Crystal & Symmetry & Case & experiment & Method & Remark & Result \\
\hline
Sr7Sb3O2 & I4/mmm, no. 139 & - & - & r2SCAN+rVV10 & - & rigidity modulus 26.9 GPa; E 67.7 GPa; Poisson's ratio (μ) 0.26; density 4.88 g/cm3; B 46.4 GPa; A_U 0.38 \\
Pd4Ni & R-3m, no. 166 & - & - & DFT (r2SCAN) & - & bare intraband plasma frequency ħω_p 6.26 eV; minimum unscreened ħω_p over polarizations 4.91 eV; lowest plasmon frequency 7.79 eV; plasmonic figure of merit −ε′/ε″ at 633 nm 0.76; solar energy absorption of an opaque layer 27 %; T_lum (film thickness 10 nm) 22 % \\
PuCe4O10 & I4/mmm, no. 139 & - & - & r2SCAN+U & - & cell volume per atom 13 Å^3/atom \\
PtPd8Ca2Sr & R-3m, no. 166 & - & - & DFT (r2SCAN) & - & hyperbolic window width 0.00 eV; average interband dielectric loss factor ε″ over the 800–2500 nm band 43 \\
Co9TaSc2 & R-3m, no. 166 & - & - & DFT (r2SCAN) & - & ρλ along the worst axis 13.7 ×10⁻¹⁶ Ω m²; spin polarisation of the current 44 % \\
ordered W0.75Mo0.25Se0.5S1.5 & P3m1, no. 156 & - & - & r2SCAN+rVV10 & - & number of electrons in occupied 5d states per W atom 4.9; occupied W 5d band center relative to the valence band maximum -3.67 eV; number of electrons in occupied 4d states per Mo atom 5.1; occupied Mo 4d band center relative to the valence band maximum -3.85 eV; number of electrons in occupied 4p states per Se atom 4.2; occupied Se 4p band center relative to the valence band maximum -3.56 eV \\
Sn2FeBaF8 & P-1, no. 2 & - & - & r2SCAN+U & - & rigidity modulus 18.4 GPa; E 48.5 GPa; Poisson's ratio (μ) 0.32; density 4.94 g/cm3; B 42.6 GPa; A_U 3.5 \\
Sr2Ir4SnSb3 & P-4m2 & - & - & DFT (r2SCAN) & - & interband contribution to ε_2 at 3 eV 7.1; interband contribution to ε_2 at 5 eV 6.3 \\
Ag3Mg3Sc2 & R3m, no. 160 & - & - & DFT (r2SCAN) & metallic, and in good metals electrons carry most of the heat & K/μ 2.50; longitudinal elastic wave velocity (v_l) 4.53 km s⁻¹; transverse sound velocity 2.31 km s⁻¹; mean sound speed 2.59 km s⁻¹; Debye temperature 286 K; theoretical minimum κ_L 0.70 W m⁻¹ K⁻¹ \\
Ag3NaF6 & Amm2, no. 38 & - & - & r2SCAN shifted to the HSE06 gap & - & refractive index n (λ → ∞) 2.94; optical permittivity ε_opt 8.67; Δn(λ → ∞) 1.791; birefringence value (Δn) at λ = 589 nm 0.277; direct absorption edge (α = 1 μm⁻¹) 0.77 eV; theoretical optical absorption onset relative to E_g 0.23 eV \\
Al7Pd4Y3 & C2/m, no. 12 & - & - & DFT (r2SCAN) & - & interband contribution to ε_2 at 3 eV 8.6; interband contribution to ε_2 at 5 eV 7.8 \\
CuAl6(PO4)4(OH)8·4H2O & P-1, no. 2 & - & - & hybrid DFT (HSE06) & - & size of the largest magnetic moment inside any copper atomic sphere 0.75 Bohr magnetons \\
La2SnSe & Cmcm & - & - & hybrid DFT (HSE06) & - & theoretical electronic band gap 0.0 eV \\
Ir3BiBa4O12 & C2/m, no. 12 & 193Ir Mössbauer parameters & - & DFT (r2SCAN) & - & average isomer shift relative to Ir metal -0.64 mm/s \\
Y2PdSn6 & Cmmm & - & - & DFT (r2SCAN) & metallic, and in good metals electrons carry most of the heat & K/μ 1.75; longitudinal elastic wave velocity (v_l) 4.05 km s⁻¹; transverse sound velocity 2.31 km s⁻¹; mean sound speed 2.56 km s⁻¹; Debye temperature 261 K; theoretical minimum κ_L 0.56 W m⁻¹ K⁻¹ \\
Y5Ge3 & P63/mcm, no. 193 & - & Debye temperature 175 K (characteristic temperature) & DFT (r2SCAN) & metallic, and in good metals electrons carry most of the heat & electron thermal conductivity k_e at 300 K (WF law) 5.9 W m⁻¹ K⁻¹; K/μ 1.34; longitudinal elastic wave velocity (v_l) 5.20 km s⁻¹; transverse sound velocity 3.18 km s⁻¹; mean sound speed 3.51 km s⁻¹; Debye temperature 357 K; theoretical minimum κ_L 0.75 W m⁻¹ K⁻¹ \\
Co2FeMnP2 & Pmc21, no. 26 & - & - & DFT (r2SCAN) & - & average QTAIM atomic volume of Mn 9.7 Å^3; average QTAIM atomic volume of Fe 9.9 Å^3; average QTAIM atomic volume of Co 10.1 Å^3; average QTAIM atomic volume of P 13.3 Å^3 \\
InBiCl4 & C2/c, no. 15 & - & - & r2SCAN+rVV10 & - & effective mass of electrons at an angle of 2° to the crystallographic a axis 0.73 m_e; m_e* along b 0.76 m_e; electron m* at 2° relative to the a–b plane normal 3.5 m_e \\
MgCoGe2O6 & P21/c & - & - & r2SCAN+U & - & maximum sphere-projected spin moment 2.61 Bohr magnetons; stabilization energy of the best altermagnetic state over the best competing magnetic state -3.2 meV per magnetic atom \\
Ni4TiHf2Ge4 & Immm, no. 71 & - & - & DFT (r2SCAN) & - & ρλ along the worst axis 52.5 ×10⁻¹⁶ Ω m² \\
AuMnTl2Br6 & P1, no. 1 & - & - & r2SCAN+U+rVV10 & - & VB effective density of states at 300 K 6.4e+19 per cm³; valence-band separation E_v1 − E_v2 within the VBM spin channel 0.15 eV; magnitude of the VBM offset between spin channels 0.06 eV \\
MnCu3Te2S2 & Cmm2, no. 35 & - & - & DFT (r2SCAN) & - & DOS at E_F with SOC 0.37 per eV per atom \\
Ga3Ru2Ni & P4/mmm, no. 123 & - & - & DFT (r2SCAN) & - & reflectance dip wavelength 660 nm; reflectance at the dip 42 % \\
tetragonal tungsten bronze Ta5LaK2O15 & - & - & - & r2SCAN shifted to the HSE06 gap & - & refractive index n (λ → ∞) 2.08; optical permittivity ε_opt 4.31; optical constant n at 589 nm 2.13; Δn(λ → ∞) 0.022; birefringence value (Δn) at λ = 589 nm 0.028; V-number 27 \\